Simulation summary

formula & symmetry & system & functional & remark & result \\
\hline
Sc5MnPd4 & P4/mmm, No. 123 & antiferromagnetic order between adjacent (100) planes & DFT-r2SCAN & doubtful & largest on-site spin moment 4.026 Bohr magnetons; E − EFM (FM-initialized reference) -9.01 meV per Mn atom \\
CrPt5 & P4/mmm, No. 123 & - & DFT-r2SCAN & doubtful & mean atomic volume 15.1 Å3/atom \\
FeIr8 & I4/mmm, No. 139 & - & PET-OMat-S (machine-learned potential) & - & isotropic shear modulus μ (Hill approximation) 205.8 GPa; isotropic Young's modulus in the Voigt–Reuss–Hill (VRH) scheme 487.6 GPa; elastic constant C11 565.3 GPa; elastic constant C12 63.93 GPa; elastic constant C13 150.5 GPa; elastic constant C33 458.8 GPa \\
HfNi6Ge6 & P6/mmm, No. 191 & +1.5% biaxial strain in (0001), no Poisson relaxation & DFT-HSE06 & - & theoretical VBM–CBM gap 0.00 eV \\